First-principles data

Gd3Si5 on GaAs(001) / r²SCAN with HSE06 band edges (remark: this method failed a lab check: a barrier's change between two contacts on one III–V crystal; this method failed a lab check: a barrier's change between two nitrides or other such compounds on Si or Ge; 4f levels left out) / barrier height ΦBn 0.170 eV / barrier height ΦBp 1.06 eV
film of hexagonal AgCoO2(0001) on orthorhombic Ta3N5(001), lattice match 2 / r²SCAN+rVV10 with HSE06 band edges / Ev(film) - Ev(substrate) -0.154 eV / Ec(film) - Ec(substrate) 0.406 eV
film of half-Heusler LiZnN(110) on cubic AlP(110) / r²SCAN+rVV10 with HSE06 band edges / Ev(film) - Ev(substrate) 0.0667 eV / Ec(film) - Ec(substrate) -0.300 eV
antiperovskite Ti3InN(100) deposited on L12 VRh3(100) / r²SCAN+rVV10 / work of separation per unit area 4.61 J m-2 / shortest nearest-neighbor distance across the interface 2.07 Å / contact potential across the interface -1.32 eV
film of hexagonal InN(11-20) on pyrite-type RuSe2(100) / r²SCAN+rVV10 with HSE06 band edges / Ev(film) - Ev(substrate) -0.308 eV / Ec(film) - Ec(substrate) -0.850 eV
Fm-3m Au(111) on R-3c IrF3(0001) / r²SCAN+rVV10 with HSE06 band edges (remark: this method failed a lab check: a barrier's change between two metals on one substrate) / barrier height ΦBn 2.29 eV / barrier height ΦBp 0.943 eV
AlInSe3 [P61] / r²SCAN+rVV10 / shear modulus G 18 GPa / elastic modulus (E) 46 GPa
film of HfSb on amorphous ZrO2 / r²SCAN with HSE06 band edges (remark: a learned potential made the glass; doubtful) / barrier height ΦBp 4.20 eV
film of orthorhombic AlInN2(010) [wurtzite (10-10)] on orthorhombic InGaN2(010) [wurtzite (10-10)] / r²SCAN+rVV10 with HSE06 band edges / Ev(film) - Ev(substrate) -0.393 eV / Ec(film) - Ec(substrate) 0.528 eV
HfZr [Pmma] / DFT-r2SCAN / theoretical Eg 0.00 eV
hexagonal CaAgAs(10-10) deposited on rhombohedral Al2O3(0001) / r²SCAN+rVV10 / work of separation per unit area 1.74 J m-2 / shortest nearest-neighbor distance across the interface 2.31 Å / interfacial dipole energy 0.271 eV
Fm-3m Cu(100) on Pna21 ZnGeN2(010) / r²SCAN+rVV10 with HSE06 band edges (remark: this method failed a lab check: a barrier's change between two metals on one substrate) / barrier height ΦBn 1.25 eV / barrier height ΦBp 2.02 eV
bilayer ThLaTe6 / r²SCAN+rVV10 / interlayer normal stiffness 49.4 GPa/nm / tangential interface stiffness (Kt) 14.3 GPa/nm / interlayer gap measured between outermost atom centers 3.67 Å
film of Pd(111) on LaAlO3(11−20) / r²SCAN+rVV10 (remark: this method failed a lab check: a work of adhesion's change between two substrates) / interface separation energy 1.37 J m-2 / W_adh (upper limit 2 × metal surface energy) 1.37 J m-2 / equilibrium wetting angle θeq 106 °
Pm-3m TiRe(111) on R-3m YOF(0001) / r²SCAN+rVV10 (remark: this method failed a lab check: work of separation) / work of separation per unit area 0.716 J m-2
film of Pt(111) on ZnO(11−20) / r²SCAN+rVV10 with HSE06 band edges / barrier height ΦBn 0.595 eV; vs experiment: Pt on ZnO: Schottky barrier for electrons = 0.75 eV (300 K, vacuum cleaved, photoresponse)
film of orthorhombic YF3(101) on orthorhombic BiF3(101) / r²SCAN+rVV10 with HSE06 band edges / Ev(film) - Ev(substrate) -1.42 eV / Ec(film) - Ec(substrate) 3.13 eV
1L-WSi2N4/TaSe2 interface / r²SCAN+rVV10 / unrelaxed interfacial cleavage energy 0.308 J m-2 / monolayer–substrate separation 3.37 Å / WF of the contact 5.61 eV / sheet-induced vacuum level shift -0.437 eV
monoclinic Cu2GeSe3(010) deposited on tetragonal AlGaAs2(100) [zincblende (110)] / r²SCAN+rVV10 / work of separation per unit area 1.61 J m-2 / shortest nearest-neighbor distance across the interface 2.35 Å / interfacial dipole energy 0.369 eV
theta-CuAl2 [I4/mcm] / DFT-r2SCAN / mass density 4.52 g/cm^3 / E_compound − E_competing phases 52 meV atom⁻¹ / cohesive energy Ec 3.85 eV per atom / Fermi-level density of states 0.32 per eV per atom; vs experiment: density = 4.36 g/cm³ (θ)
cubic AlP(110) deposited on orthorhombic LaAsTe(001) / r²SCAN+rVV10 / work of separation per unit area 0.720 J m-2 / shortest nearest-neighbor distance across the interface 2.66 Å / interfacial dipole energy 0.905 eV
α-SeO2(100) deposited on orthorhombic MgGeN2(010) / r²SCAN+rVV10 / work of separation per unit area 0.665 J m-2 / shortest nearest-neighbor distance across the interface 1.78 Å / interfacial dipole energy 0.148 eV
γ-Bi2MoO6(120) contacted by rhombohedral PdCoO2(0001) / r²SCAN+rVV10 with HSE06 band edges (remark: this method failed a lab check: a barrier's change between two metals on one substrate) / barrier height ΦBn 0.489 eV / barrier height ΦBp 2.56 eV
cubic Laves phase ScNi2(100) deposited on cubic TaN(100) / r²SCAN+rVV10 / work of separation per unit area 3.10 J m-2 / shortest nearest-neighbor distance across the interface 1.85 Å / contact potential across the interface 0.702 eV